DFT results

- hcp molybdenum: HSE03 calculated electronic band gap 0.00 eV; vs experimental value: Mo (phase not stated): band gap 0 eV (a metal, no gap)
- ZnSiCl6 (space group R-3), on the lattice of CdSiCl6: hybrid DFT (HSE06) calculated electronic band gap 3.28 eV
- Cd4PbS3Te2 (space group I4/mmm, No. 139): hybrid DFT (HSE06) calculated electronic band gap 0.00 eV
- AsCr2Te6 (space group P-31m, No. 162), fixed Cr2SbTe6 cell: PBEsol+DMFT calculated electronic band gap 0.00 eV
- CaCu4MgSb4Sr2 (space group C2/m, No. 12): hybrid DFT (HSE06) calculated electronic band gap 0.00 eV
- BaSrZn2 (space group R3m, No. 160): r2SCAN+SOC calculated electronic band gap 0.00 eV
- Mg2Be4Se3Te3 (space group P3m1): r2SCAN0 calculated electronic band gap 2.86 eV
- Rb2TaSBr5 (space group I4mm): GW (G0W0 from r2SCAN) calculated electronic band gap 3.94 eV
- AuBr3 (space group R-3m): DFT (LDA) calculated electronic band gap 0.00 eV
- Sc2W (space group I4/mmm), on the lattice of U2W: hybrid DFT (HSE06) calculated electronic band gap 0.00 eV
- C8H10P2 (space group P21/c, No. 14): HISS calculated electronic band gap 4.93 eV
- InSiTe3, sheet, under an in-plane biaxial strain of -3%: DFT (r2SCAN) calculated electronic band gap 1.09 eV
- Ga5In2PSb6 (space group R3m, No. 160): DFT (r2SCAN) calculated electronic band gap 0.00 eV
- AsFCl2 (space group Cm), at 4 GPa: PBEsol+D3(BJ) calculated electronic band gap 2.73 eV
- Ti3V3MoCo (space group R-3): hybrid DFT (HSE06) calculated electronic band gap 0.00 eV
- C5FeO5 (space group C2/c, No. 15), +1% biaxial strain parallel to (001): GW (G0W0 from r2SCAN) calculated electronic band gap 6.38 eV
- MnNi2PtW2 (space group P4mm, No. 99): vdW-DF-cx (remark: not the ground state) calculated electronic band gap 0.00 eV
- MgWN2 (space group P63/mmc), +2% biaxial strain in the (0001) plane, other dimensions held: MN12-L calculated electronic band gap 0.98 eV
- Al3Co2 (space group P-3m1, No. 164), fixed Co2Ga3 cell: DFT (LDA) calculated electronic band gap 0.00 eV
- Au7Co (space group Fm-3m): LDA (VWN) (remark: not the ground state) calculated electronic band gap 0.00 eV
- Ba2Rh2Zn (space group R-3m, No. 166): vdW-DF-C09 calculated electronic band gap 0.00 eV
- C6H12N4O8Ge (space group P-1, No. 2): TPSSh calculated electronic band gap 4.16 eV
- Cu2F12Mg (space group P-4m2, No. 115): r2SCAN+D3(BJ) calculated electronic band gap 0.48 eV
- CrMn3Ta2 (space group R-3m, No. 166), 120° magnetic order: DFT (LDA) calculated electronic band gap 0.00 eV